Calculated properties

Calculations on the ligand transfer F* + SiHCl(CH3)2 → Cl* + SiHF(CH3)2, which hands Cl to a top Ga atom (originally bonded to 6 F) on GaF3 (01-12) facet at its site of sixfold coordination (2.01 nm² supercell) with r2SCAN+rVV10 yield a zero-point correction to the activation barrier (from the adsorbed state) of -0.02 eV, a zero-point correction to the transition-state energy (relative to the separated reactants) of 0.03 eV, a zero-point correction to the adsorption energy before reaction of 0.04 eV and a zero-point correction to the reaction energy (from the separated reactants to the separated products) of 0.00 eV.
With r2SCAN+rVV10, we obtain for the reaction O-H* + InMe3 → O-InMe2* + CH4 (first ligand exchange) on amorphous Al2O3 surface with an OH density of 7.2 nm⁻² (1.11 nm² supercell) (remark: one patch of a glass that a learned potential made) a zero-point correction to the activation barrier (from the adsorbed state) of -0.11 eV, a zero-point correction to the transition-state energy (relative to the separated reactants) of -0.03 eV, a zero-point correction to the adsorption energy before reaction of 0.07 eV and a zero-point correction to the reaction energy (from the separated reactants to the separated products) of 0.06 eV.
Calculations on the reaction ZnEt2 → ZnEt* + Et* (dissociative adsorption) on bare Cu2O(111) (1.24 nm² cell) with r2SCAN+rVV10 (remark: the reference surface relaxed to a lower form) yield a zero-point correction to the activation barrier (from the adsorbed state) of -0.04 eV, a zero-point correction to the transition-state energy (relative to the separated reactants) of -0.07 eV and a zero-point correction to the reaction energy (from the separated reactants to the product) of -0.03 eV.
Calculations on the reaction WF6 → WF5* + F* (dissociative adsorption) on pristine amorphous InGaZnO4 (cell area 1.16 nm²) with r2SCAN+rVV10 (remark: one patch of a glass that a learned potential made; other bonds change too) yield a zero-point correction to the activation barrier (from the start of the path) of -0.02 eV, a zero-point correction to the transition-state energy (relative to the separated reactants) of 0.03 eV and a zero-point correction to the reaction energy (from the separated reactants to the product) of 0.02 eV.
With r2SCAN+rVV10, we obtain for the reaction C5H5* + H* → CpH (ligand's removal by adsorbed hydrogen; following CpH → C5H5* + H*) on bare Al(111) (1.10 nm² cell) a zero-point correction to the activation barrier of -0.05 eV and a zero-point correction to the reaction energy (to the separated products) of 0.12 eV.
Calculations on the etch step (*N)2SiF2 + HF(g) + H2O(g) → (*N)SiF3 + *NH + H2O(g) (HF breaking the Si-N back bond, with H2O as the proton's relay; once the site has reacted with 1 HF) on Si3N4 (amorphous, surface NH2: 4.3 nm⁻², surface NH: 4.3 nm⁻²) (reacting Si: initial d(Si-F) = 1.59, 1.61 Å, d(Si-N) = 1.73, 1.75 Å, 1.73 Å bond broken, 1.16 nm² supercell) with r2SCAN+rVV10 (remark: a proton is already shared or passed in the adsorbed state; one patch of a glass that a learned potential made; one site of one small amorphous model; the surface is metastable, as it has a lower form) yield a zero-point correction to the activation barrier (from the adsorbed state) of 0.00 eV and a zero-point correction to the co-adsorption energy of both molecules before reaction of 0.17 eV.
With r2SCAN+rVV10, we obtain for the ligand transfer O* + SiF4 → O-SiF3* + F*, which hands F to a top Y atom (originally bonded to 5 O) on bare bixbyite Y2O3(111) (1.94 nm² cell) a zero-point correction to the activation barrier (from the adsorbed state) of 0.00 eV, a zero-point correction to the transition-state energy (relative to the separated reactants) of 0.02 eV and a zero-point correction to the adsorption energy before reaction of 0.02 eV.
With r2SCAN+rVV10, we obtain for the etch step *Ga + *NH2 + HF(g) + NH3(g) → *Ga-F + NH3(g) + NH3(g) (HF turning NH2 into NH3, with NH3 as the proton's relay) on GaN(0001), with NH2 on three in four of the top Ga atoms and NH3 on the rest (1.05 nm² cell) (remark: the polar slab has an unscreened field) a zero-point correction to the activation barrier (from an intermediate) of 0.01 eV, a zero-point correction to the transition-state energy (relative to the separated reactants) of 0.24 eV, a zero-point correction to the co-adsorption energy of both molecules before reaction of 0.17 eV and a zero-point correction to the reaction energy (from the separated reactants to the separated products) of 0.01 eV.
Calculations on the reaction Ga(CH3)3(g) + H* → Ga(CH3)2* + CH4(g) (exchange with a surface group; the molecule's C atom bonds to the surface group's H atom, and the rest of the molecule stays on the surface) at a surface N adatom on N-adatom 2×2 surface of InN(0001), covered with H (1.30 nm² supercell) with r2SCAN+rVV10 yield a zero-point correction to the activation barrier (from an intermediate) of -0.15 eV, a zero-point correction to the transition-state energy (relative to the separated reactants) of -0.09 eV, a zero-point correction to the adsorption energy before reaction of 0.03 eV and a zero-point correction to the reaction energy (from the separated reactants to the separated products) of 0.00 eV.
Calculations on the reaction CH3* → CH2* + H* (decomposition of an adsorbed fragment; the group's H moves to a surface As atom that is bonded to its site, and its C atom bonds to a surface In atom that is two bonds from its site) at two bonded surface atoms (In-CH3 and As-H) on otherwise uncovered (110) surface of InAs (1.57 nm² supercell) with r2SCAN+rVV10 yield a zero-point correction to the activation barrier of -0.19 eV and a zero-point correction to the reaction energy of -0.10 eV.
With r2SCAN+rVV10, we obtain for the reaction O-W(NtBu)2(NMe2)* + H2O → O-W(NtBu)2(OH)* + HNMe2 (co-reactant's ligand exchange; following O-H* + W(NtBu)2(NMe2)2 → O-W(NtBu)2(NMe2)* + HNMe2; the grafted W is bonded to two O of the surface) on hydroxylated monoclinic HfO2(-111) with 2.3 terminal and 2.3 bridging OH/nm² (1.31 nm² supercell) a zero-point correction to the activation barrier (from the adsorbed state) of -0.09 eV, a zero-point correction to the transition-state energy (relative to the separated reactants) of 0.04 eV, a zero-point correction to the adsorption energy before reaction of 0.12 eV and a zero-point correction to the reaction energy (from the separated reactants to the separated products) of 0.05 eV.
Calculations on the reaction O-Pd(acac)* + H2 → O-PdH* + Hacac (co-reactant's ligand exchange; following O-H* + Pd(acac)2 → O-Pd(acac)* + Hacac; the grafted Pd is bonded to one O and one OH of the surface) on α-cristobalite SiO2(101) with 4.9 single silanols per nm² (1.63 nm² cell) with r2SCAN+rVV10 yield a zero-point correction to the activation barrier (from the adsorbed state) of 0.03 eV, a zero-point correction to the transition-state energy (relative to the separated reactants) of 0.09 eV, a zero-point correction to the adsorption energy before reaction of 0.06 eV and a zero-point correction to the reaction energy (from the separated reactants to the separated products) of 0.18 eV.
With r2SCAN+rVV10, we obtain for the etch step *RuCl2 + *Cl → RuCl3(g) (the Ru is an adatom, and takes Cl from the terrace) on RuAl(110) with 4.0 Cl per nm² on its terrace (1.00 nm² supercell) (remark: its electronic state is in doubt; r2SCAN+rVV10's magnetism here may be an artefact) a zero-point correction to the activation barrier of -0.02 eV.
Calculations on the ligand transfer F* + SiCl2(CH3)2 → Cl* + SiFCl(CH3)2, which hands Cl to a top Sc atom (originally bonded to 6 F) on ScF3 (100) facet at its site of sixfold coordination (1.62 nm² supercell) with r2SCAN+rVV10 (remark: other bonds change too; the saddle covers only part of the step) yield a zero-point correction to the activation barrier (from the adsorbed state) of 0.00 eV and a zero-point correction to the transition-state energy (relative to the separated reactants) of 0.04 eV.
Calculations on the reaction AsH3(g) → AsH2* + H* (dissociative adsorption; AsH2 goes to the Ga atom and H to the As atom) at two bonded surface atoms (bare Ga and bare As) on clean GaAs(111)A-2×2 (1.66 nm² cell) with r2SCAN+rVV10 yield a zero-point correction to the activation barrier (from the adsorbed state) of -0.09 eV, a zero-point correction to the transition-state energy (relative to the separated reactants) of -0.04 eV, a zero-point correction to the adsorption energy before reaction of 0.05 eV and a zero-point correction to the reaction energy (from the separated reactants to the product) of 0.03 eV.
Calculations on the reaction H* + H* → H2(g) (recombinative desorption) at two bonded surface atoms (In-H and Sb-H) on otherwise uncovered (110) surface of InSb (1.80 nm² supercell) with r2SCAN+rVV10 yield a zero-point correction to the activation barrier of -0.06 eV and a zero-point correction to the reaction energy (to the separated products) of -0.06 eV.
Calculations on the reaction Ga(CH3)3(g) → Ga(CH3)2* + CH3* (dissociative adsorption; Ga(CH3)2 goes to the N atom and CH3 to the Ga atom) at two bonded surface atoms (bare Ga and bare N) on bare In0.25Ga0.75N(10-10) (1.39 nm² supercell) with r2SCAN+rVV10 (remark: one random arrangement of the alloy; the saddle may be that of another motion) yield a zero-point correction to the activation barrier (from the adsorbed state) of -0.03 eV and a zero-point correction to the transition-state energy (relative to the separated reactants) of 0.02 eV.
With r2SCAN+rVV10, we obtain for the reaction SH* → S* + H* (decomposition of an adsorbed fragment; the group's H moves to a surface Ge atom that is bonded to its site, and its S atom bonds to a surface Ge atom that is two bonds from its site) at neighbouring atoms of two dimers in one row (Ge-SH and Ge-H) on otherwise unpassivated Ge(001)-(2×1) (2.56 nm² supercell) a zero-point correction to the activation barrier of -0.08 eV.
With r2SCAN+rVV10, we obtain for the reaction N2H4 → NHNH2* + H* (dissociative adsorption) on bare Cu(111) (0.88 nm² cell) a zero-point correction to the activation barrier (from the adsorbed state) of -0.25 eV, a zero-point correction to the transition-state energy (relative to the separated reactants) of -0.18 eV, a zero-point correction to the adsorption energy before reaction of 0.07 eV and a zero-point correction to the reaction energy (from the separated reactants to the product) of -0.08 eV.
Calculations on the etch step CHF3(g) → CHF2 (on 3 Ti) + F (on 3 Ti) (CHF3 breaking its C-F bond) on bare TiN(111), ending in Ti (0.93 nm² cell) with r2SCAN+rVV10 (remark: r2SCAN+rVV10's magnetism here may be an artefact) yield a zero-point correction to the activation barrier (from the adsorbed state) of -0.06 eV, a zero-point correction to the transition-state energy (relative to the separated reactants) of -0.06 eV and a zero-point correction to the adsorption energy before reaction of 0 eV.
With r2SCAN+rVV10, we obtain for the etch step (*Si)(*SiH)2Si• + SF6(g) → (*Si)(*SiH)2SiF + SF5(g) (the dangling bond taking F from SF6) on (110)-oriented silicon in which every top surface atom carries one H atom (cell area 1.25 nm²) a zero-point correction to the activation barrier (from the adsorbed state) of -0.08 eV, a zero-point correction to the transition-state energy (relative to the separated reactants) of -0.09 eV, a zero-point correction to the adsorption energy before reaction of 0 eV and a zero-point correction to the reaction energy (from the separated reactants to the separated products) of -0.08 eV.
With r2SCAN+rVV10, we obtain for the etch step (*C)3CH + NF2(g) → (*C)3C• + NHF2(g) (NF2• taking H) on diamond(111) surface with a full monolayer of H, one per top C atom (cell area 0.88 nm²) (remark: a state is metallic, and so sensitive to the k-mesh) a zero-point correction to the activation barrier (from the adsorbed state) of -0.14 eV and a zero-point correction to the adsorption energy before reaction of 0.02 eV.
With r2SCAN+rVV10, we obtain for the reaction H* + H* → H2(g) (recombinative desorption) at neighbouring atoms of two dimers in one row (Ge-H and Ge-H) on otherwise clean Ge(001) 2×1 surface with one substitutional Ga atom dimerised with the first atom (2.56 nm² supercell) a zero-point correction to the activation barrier of -0.10 eV and a zero-point correction to the reaction energy (to the separated products) of -0.13 eV.
Calculations on the etch step *OH + *OH → *O + H2O(g) (H2O forming from OH and a neighbouring OH; once the site has reacted with 2 HF) on clean monoclinic WO3(001) surface (1.08 nm² supercell) with r2SCAN+rVV10 (remark: the initial surface may have a lower form) yield a zero-point correction to the activation barrier of -0.11 eV and a zero-point correction to the reaction energy (to the separated products) of -0.11 eV.